Calculated properties

SrGeOSe₂ in P2₁2₁2₁, orthorhombic / r2SCAN's bands fitted to HSE06's (with spin-orbit coupling) / E_g of the adopted band structure in HSE06 with spin-orbit interaction 3.35 eV